First-principles data

Compound; Space group; System; Method; Remark; Highest phonon wavenumber at q = 0 (without LO–TO splitting) [cm⁻¹]
Sc₃In₂Al₂N₇; R3̄m; (0001)-plane biaxial strain: +2%; HSE06; without LO-TO splitting; 706
Mg₂Si₂P₃Bi; C2; -; PET-OMat-S (machine-learned potential); without LO-TO splitting; 448
GaO; Immm; under 4 GPa pressure; PBEsol; without LO-TO splitting; 585
Fe₃Al₂Ge; P3̄m1; using the Fe₃Al₂Si cell parameters; PET-OMat-S (machine-learned potential); without LO-TO splitting; 392
PbSi₃Ge₄; R3m; -; PBEsol; without LO-TO splitting; 379
SbB₃P₂As₂; P3m1; -; r2SCAN; without LO-TO splitting; 773
MgYCu₂; P6₃/mmc; -; PBEsol; without LO-TO splitting; 271
HfSnS4; P3m1; +4.5% uniaxial strain along [1-100], other dimensions held; PET-OMat-S+D3(BJ) (machine-learned potential); without LO-TO splitting; 339
ordered Cd₀.₂₅Zn₀.₇₅O; R3m; under 3 GPa pressure; PET-OMAD-S (machine-learned potential); without LO-TO splitting; 588
SrCa₂Ga; P4/mmm; -; HSE06; without LO-TO splitting; 168
ordered TaSi₀.₅Ge₁.₅; P3m1; -; r2SCAN; without LO-TO splitting; 393
LiZn2ScO4; I-42m; on the lattice of LiZn2AlO4; r2SCAN; without LO-TO splitting; 648
ScAgCd₂; Fm3̄m; using the ScAgZn₂ cell parameters; LDA; without LO-TO splitting; 295
ordered CdS₀.₇₅Te₀.₂₅; P4̄m2; -; vdW-DF2; without LO-TO splitting; 244
CaAuF₅; P1̄; (001)-plane biaxial strain: -1%; r2SCAN; without LO-TO splitting; 603
In₄NP₂As; R3m; under 4 GPa pressure; r2SCAN; without LO-TO splitting; 523
Cd₂TiO₄; C2/m; -; r2SCAN; without LO-TO splitting; 692
Y₆MoO₁₂; R3̄; shear strain of +4.5% between the [112̄0] and [11̄00] directions; r2SCAN; without LO-TO splitting; 765
Ge₂Si₂C; R3m; +2.4% biaxial strain in (0001), no Poisson relaxation; PBEsol; without LO-TO splitting; 749
ordered Sn₀.₂Ge₀.₁Si₀.₇; Imm2; -; PET-OMat-S (machine-learned potential); without LO-TO splitting; 459
Zr3Pd4As4; I-42m; -; PET-OMAD-S (machine-learned potential); without LO-TO splitting; 238
Sr₆Ca₂N₄Se; R3m; (0001)-plane biaxial strain: -0.8%; HSE06; without LO-TO splitting; 455
CuIn; P63/mmc; +3% uniaxial strain along [1-100], other dimensions held; LDA; without LO-TO splitting; 258
SnSi₄C; Imm2; -; PET-OMat-S (machine-learned potential); without LO-TO splitting; 545
Lu₂Hf₂O₅Se₂; I4/mmm; -; r2SCAN; without LO-TO splitting; 857
ordered Sc₀.₅Al₀.₅N; R3̄m; under 10 GPa pressure; GAM; without LO-TO splitting; 683
Y₂SSe₂; R3̄m; -; r²SCAN+D3(BJ); without LO-TO splitting; 267
CuCd₂GaS₄; I4̄; using the CuHg₂GaS₄ cell parameters; r2SCAN; without LO-TO splitting; 337
HfNb₂S₆; P3̄1m; -; LDA; without LO-TO splitting; 377
InAl3Ga2N6; Cm; +3% biaxial strain in the (001) plane, other dimensions held; PBEsol; without LO-TO splitting; 674
Mo₃CuAl₄; P4/mmm; -; PBEsol; without LO-TO splitting; 368
Ag₂InSnSb₂; R3m; -; PBEsol; without LO-TO splitting; 135